Simulation summary

## Sb2Se2Te in R-3m, sheet, 2 layers
HSEsol results
calculated minimum direct band gap: 0.717 eV

## ordered Sn0.25Si0.75(010) surface in Fmm2, orthorhombic, 19.2 Å layer with hydrogen surface passivation
GGA-PBE results
remark: doubtful: it includes the strain energy of another functional's geometry
γ (relative to bulk and molecular H2): 0.283 J m⁻²

## Al2GaB3N3P3 in P31m, trigonal
PBE+D3(BJ) results
mean atomic volume: 11.5 Å^3/atom

## InAl3O6 in R3, Sn substituting for In, 1 in 4
GGA-PBEsol results
lattice constant a: 4.981 Å
c lattice constant: 13.32 Å
avg. dopant–NN distance (6 neighbors): 2.220 Å
ΔV/V (per-atom volumes): 0.649 %

## Mo2WTe6, sheet
LAK results
remark: doubtful: it includes the strain energy of another functional's geometry
E_mix (reference: MoTe2 and WTe2 sheets of the same type): -1.456 meV atom⁻¹

## ZrSnS2Se2 in Pm, monoclinic, sheet, 1-layer
PBE+D3(BJ) results
cleavage energy: 0.36 J m⁻²

## AlPO4 in I-4, (100) surface, 10.1 Å film
GGA-PBEsol results
calculated minimum direct band gap: 3.915 eV

## CsBiF6(11-20) surface in R-3, rhombohedral, t_film = 12.4 Å
r2SCAN+rVV10 results
ionization potential (IP): 10.03 eV

## GdCo3B2 in P6/mmm, hexagonal
r2SCAN meta-GGA results
electronic density of states near the Fermi level (within about 0.4 eV): 0.436 states/eV per atom
spin polarization near the Fermi level: -13.35 %
maximum site-projected spin moment: 6.979 Bohr magnetons

## PdNiSi2(010) surface in Pmc21, orthorhombic, t_film = 17.5 Å
DFT-LDA results
work function: 4.50 eV

## MoFeCo2P2 in P-62m, hexagonal
GGA-PBE results
electronic density of states near the Fermi level (within about 0.4 eV): 0.753 states/eV per atom
spin polarization near the Fermi level: -19.95 %
maximum site-projected spin moment: 1.818 Bohr magnetons

## La4Se3O4 in Amm2, orthorhombic, antimony substituting for selenium (13-fold site), 1 of 9 replaced
r2SCAN meta-GGA results
remark: doubtful
M_tot per cell: 0.333 Bohr magnetons
maximum site-projected spin moment: 0.063 Bohr magnetons

## ordered Ge0.875Si0.125 in R3m, rhombohedral, phosphorus substituting for silicon, 1 of 4 replaced
GGA-PBE results
lattice constant a: 4.065 Å
c lattice constant: 39.67 Å
avg. dopant–NN distance (4 neighbors): 2.482 Å
ΔV/V (per-atom volumes): 0.726 %

## V6BiSb3 in R3m, rhombohedral
GGA-PBEsol results
electronic density of states near the Fermi level (within about 0.4 eV): 0.870 states/eV per atom

## HfNI, sheet, biaxially strained in-plane by -2%
GGA-PBEsol results
EA: 3.94 eV

## PbHfO3(001) surface in Pnma, orthorhombic, t_film = 5.8 Å
DFT-LDA results
ionization potential (IP): 5.56 eV